Simulation summary

* amorphous InGaZnO4 (cooled at 270 K/ps), Ga atom (bonded to 5 O; 3.63 Å from the defect) at an O vacancy with one H 3.5 Å away (charge -1; as H on metal; the missing O was bonded to 1 In and 3 Zn; the metals nearest to the vacant site are In at 1.6 Å, In at 1.8 Å, Zn at 2.0 Å, Zn at 3.6 Å and In at 3.9 Å): r2SCAN (remark: such values missed their lab check; a learned potential made the glass; metals trap two of the electrons, and in HSE06 such forms are almost never as stable as charge +1; includes a lasting rearrangement of the glass) ⁷¹Ga quadrupole coupling constant (C_Q) 16.2 MHz, electric-field-gradient (EFG) asymmetry η 0.85
* non-crystalline In-Zn oxide of metal composition In:Zn = 1:2, O atom (bonded to 2 In and 2 Zn; 3.04 Å from the defect) at an O vacancy with one H 2.9 Å away (charge -1; as H on metal; the missing O was bonded to 1 In and 3 Zn; the metals nearest to the vacant site are Zn at 1.5 Å, Zn at 1.6 Å, Zn at 1.9 Å, In at 2.7 Å and In at 2.9 Å): r2SCAN (remark: not checked against measurements; a learned potential made the glass; metals trap two of the electrons, and in HSE06 such forms are almost never as stable as charge +1; without the cell's charged background, about 0.2 eV higher per unit of positive charge; with the core hole its sign may differ) initial-state O 1s core-level shift (CLS) from the mean O binding energy in the defect-free film 0.15 eV, O 1s binding energy shift without final-state effects, relative to the same atom in the absence of the defect 0.21 eV
* gaseous GaH3(NHMe2), name: (dimethylamine)trihydridogallium: G0W0@ωB97X-D3(BJ)//ωB97X-D3(BJ) (remark: not checked against measurements) binding energy of occupied level 2, counted from the highest, with levels of like energy grouped 11.1 eV, binding energy of occupied level 3, counted from the highest, with levels of like energy grouped 14.2 eV, binding energy of occupied level 4, counted from the highest, with levels of like energy grouped 14.3 eV, binding energy of occupied level 5, counted from the highest, with levels of like energy grouped 14.5 eV, binding energy of occupied level 6, counted from the highest, with levels of like energy grouped 15.0 eV, binding energy of occupied level 7, counted from the highest, with levels of like energy grouped 16.3 eV
* a-Al2O3 (7.2 OH/nm²), surface O atom (bonded to 3 Al; accepting an H bond from N; 2.5 Å below the adsorbate-free surface's top heavy atom) beside reacted ZrCp(NMe2)3 (turned into C11H24N3Zr (with H from the slab, on O)), θ = 0.45 nm⁻²: HSE06 ΔSCF on r2SCAN+rVV10 geometries (remark: its lab check passed, but had no case like this; one small patch, and a learned potential made the glass; the surface is metastable, as it has a lower form; other products may be lower) EB(O 1s) (adsorbate-free surface E_vac = 0, calibrated to one experimental line) 535.38 eV, O 1s BE shift from the substrate signal -0.61 eV
* amorphous Ga2O3 (a-Ga2O3), Ga atom (bonded to 4 O; 3.60 Å from the defect) at an O vacancy (charge +2; the missing O was bonded to 3 Ga; nearest metals Ga at 1.8 Å, Ga at 2.5 Å, Ga at 2.5 Å, Ga at 2.5 Å and Ga at 3.1 Å): HSE06 on r2SCAN geometries (remark: such values missed their lab check; a learned potential made the glass; includes a lasting rearrangement of the glass; the sign means little, as η is near 1) ⁷¹Ga quadrupole coupling constant (C_Q) 19.0 MHz
* individual F atom on the (0001) surface of Zn: PBEsol (remark: the same calculation in r2SCAN+rVV10 missed its lab check on barriers) ΔE_hop, easy direction 0.054 eV
* HfZrO4 (Pc), Co on Hf's site, polar orthorhombic phase, Hf and Zr in alternate (001) planes, charge -1, spin 2, about C1 symmetry, nucleus: Hf with 7 O at 2.02 to 2.31 Å, 3.7 Å from the atom with the most spin: PBEsol on HSE06 geometries (remark: hardly checked against measurements for such a metal; the isotropic part lacks core polarization) ¹⁷⁷Hf isotropic hyperfine parameter a_iso 2.66 MHz, dipolar ¹⁷⁷Hf hyperfine coupling constant T (A∥ = a_iso + 2T) 0.52 MHz
* bilayer of GaSe-type GaInS2 (S-Ga-In-S from the bottom) on SnS2 in AbC BaaB stacking, site order bottom to top, uppercase = anion, coherently strained layers: rev-vdW-DF2 (remark: not checked against measurements) valence band edge Ev relative to the vacuum above the top surface -6.687 eV, CB edge position vs. top vacuum level -5.877 eV